the reaction Ru(dmbd)(CO)3* → Ru(dmbd)(CO)2* + CO* on Ru(10-15) precovered with 5.9 O per nm² (1.69 nm² cell, dmbd: 2,3-dimethylbutadiene) was studied in rev-vdW-DF2 (remark: the search may have missed a lower arrangement of the layer), where its Ru-C bond length in the transition state (breaking bond) equals 2.50 Å, its ν<sub>imag</sub> of the transition state (magnitude, slab frozen) equals 100 1/cm, its Q<sub>ads</sub>^TS (Bader, net) equals -0.92 e and its ΔE<sub>ZPE</sub>‡ for the forward reaction equals -0.02 eV.
Within rev-vdW-DF2, the reaction Ru(Me-amd)2(CO)2* → Ru(Me-amd)2(CO)* + CO* on Al-terminated RuAl(100) precovered with 14.9 Al per nm² (1.61 nm² cell, Me-amd: N,N'-dimethylacetamidinate) (remark: the saddle has no imaginary mode on a rigid slab; the surface itself rearranges; the layer is metastable; an earlier saddle may be higher) is found to have a Ru-C bond length in the transition state (breaking bond) of 3.03 Å, a Q<sub>ads</sub>^TS (Bader, net) of -6.13 e and a ΔE<sub>ZPE</sub>‡ for the forward reaction of -0.10 eV.